Simulation summary

Calculations on the aqueous NbO(OH)2-ONbO(OH)2 + OH⁻ reaction (Nb–O cleavage, Nb2O5 cluster model) (hydrolysis in 1 M etchant with 3 extra explicit solvent waters) with B3LYP-D4/C-PCM (remark: this method missed its lab check; rough, as its top isn't a saddle; the metal has fewer neighbors than in many solids, so may react far more easily than its film; the metal may hold too few waters; ωB97M-V's barriers on metals are below measured ones; forms with a further bridge, which can be much lower, were left out) yield a Gibbs free energy rise ΔG (25 °C, between the two barrier-defining points of ωB97M-V) of 31.3 kJ/mol.
Calculations on water attack on the SiN_x model cluster Si(NH2)2(OH)-NHSiH3 in the aqueous phase with rupture of the Si–N bond (neat H₂O, associative path, 6 added explicit H₂O) with B3LYP-D4/C-PCM (remark: this method missed its lab check; ωB97M-V's Si-N barriers are far below those from measured etch rates) yield a Gibbs free energy rise ΔG (25 °C, between the two barrier-defining points of ωB97M-V) of 45.9 kJ/mol.
With B3LYP-D4/C-PCM, we obtain for the Si etch reaction in which HF(aq) and H3O⁺(aq) cleave the Si-Si bond of the model cluster SiH(OH)2-SiH3 (3 additional explicit water molecules, 1 M preassociated etchant, associative pathway) (remark: this method missed its lab check) a Gibbs free energy rise ΔG (25 °C, between the two barrier-defining points of ωB97M-V) of 112.2 kJ/mol.
With B3LYP-D4/C-PCM, we obtain for HCl-induced splitting of GaF2(H2O)-OGa(OH)2(H2O) (Ga2O3 model cluster) at its Ga–O bond under aqueous conditions (with 3 extra waters treated explicitly, 1 mol L⁻¹ preassembled etchant, metal first coordinates the incoming group) (remark: this method missed its lab check; the metal has fewer neighbors than in many solids, so may react far more easily than its film; the metal may hold too few waters; ωB97M-V's barriers on metals are below measured ones; forms with a further bridge, which can be much lower, were left out) a Gibbs free energy rise ΔG (25 °C, between the two barrier-defining points of ωB97M-V) of 22.0 kJ/mol.
With B3LYP-D4/C-PCM, we obtain for H2SO4-induced splitting of Ga(OH)2(H2O)-NHGa(OH)2(H2O) (GaN model cluster) at its Ga–N bond under aqueous conditions (with 3 extra waters treated explicitly, 1 mol L⁻¹ preassembled etchant, metal first coordinates the incoming group) (remark: this method missed its lab check; the metal has fewer neighbors than in many solids, so may react far more easily than its film; the metal may hold too few waters; ωB97M-V's barriers on metals are below measured ones; forms with a further bridge, which can be much lower, were left out) a Gibbs free energy rise ΔG (25 °C, between the two barrier-defining points of ωB97M-V) of 69.3 kJ/mol.
Calculations on the aqueous cleavage of the Si-Si bond of SiF2-Si on an edge of a ten-atom cage cut from silicon and capped with H, as on a (100) face (a cluster model of silicon) by acid hydrolysis with H3O⁺ (3 added explicit waters, c(etchant) = 1 mol/L, along the associative path) with B3LYP-D4/C-PCM (remark: this method missed its lab check; rough, as its top isn't a saddle; probably too high, as the hydronium must stay beside the bond) yield a Gibbs free energy rise ΔG (25 °C, between the two barrier-defining points of ωB97M-V) of 154.9 kJ/mol.
Calculations on the aqueous cleavage of the Sn-O bond of Sn(OH)-OSnOH (a cluster model of SnO) by HF (3 further explicit waters, etchant at 1 mol/L, a path on which the metal first binds the new group) with B3LYP-D4/C-PCM (remark: this method missed its lab check; rough, as its top isn't a saddle; the metal has fewer neighbors than in many solids, so may react far more easily than its film; the metal may hold too few waters; ωB97M-V's barriers on metals are below measured ones; forms with a further bridge, which can be much lower, were left out) yield a Gibbs free energy rise ΔG (25 °C, between the two barrier-defining points of ωB97M-V) of 33.6 kJ/mol.
Calculations on rupture of the silicon–carbon bond of the low-k organosilicate model compound Si(OH)3-CH3 by the OH⁻ anion in an aqueous medium (4 added explicit waters, c(etchant) = 1 mol/L, along the associative path) with B3LYP-D4/C-PCM (remark: this method missed its lab check; B3LYP-D4 and ωB97M-V disagree, so the saddle may be misplaced) yield a Gibbs free energy rise ΔG (25 °C, between the two barrier-defining points of ωB97M-V) of 165.7 kJ/mol.
Calculations on the aqueous oxidation of the Si-Si bond of Si(OH)3-SiH2CH3 (a cluster model of carbon-doped silicon) by HO2⁻ (reactants plus 3 explicit H2O, etchant conc. 1 M, multistep oxidative route) with B3LYP-D4/C-PCM (remark: this method missed its lab check) yield a Gibbs free energy rise ΔG (25 °C, between the two barrier-defining points of ωB97M-V) of 47.0 kJ/mol.
Calculations on the aqueous cleavage of the Sn-O bond of Sn(OH)3-OGa(OH)2(H2O) (a cluster model of an oxide of In, Ga, Zn or Sn, such as IGZO or ITO) by H2O2 (keeping its O-O bond) (3 additional explicit water molecules, 1 M etchant, pathway in which the metal first binds the incoming group) with B3LYP-D4/C-PCM (remark: this method missed its lab check; the metal has fewer neighbors than in many solids, so may react far more easily than its film; the metal may hold too few waters; ωB97M-V's barriers on metals are below measured ones; forms with a further bridge, which can be much lower, were left out) yield a Gibbs free energy rise ΔG (25 °C, between the two barrier-defining points of ωB97M-V) of 34.5 kJ/mol.
Calculations on the aqueous cleavage of the Si-O bond of SiF-O at a corner of the cube Si8O12, whose other corners bear H (a cluster model of SiO2) by acid hydrolysis with H3O⁺ (3 added explicit waters, c(etchant) = 1 mol/L, along the associative path) with B3LYP-D4/C-PCM (remark: this method missed its lab check; probably too high, as the hydronium must stay beside the bond) yield a Gibbs free energy rise ΔG (25 °C, between the two barrier-defining points of ωB97M-V) of 110.5 kJ/mol.
With B3LYP-D4/C-PCM, we obtain for the NH3-assisted hydrolysis of the Si-O bond of Si(OH)3-OH in aqueous solution (3 added explicit waters, c(etchant) = 1 mol/L, along the associative path) (remark: this method missed its lab check) a Gibbs free energy rise ΔG (25 °C, between the two barrier-defining points of ωB97M-V) of 64.3 kJ/mol.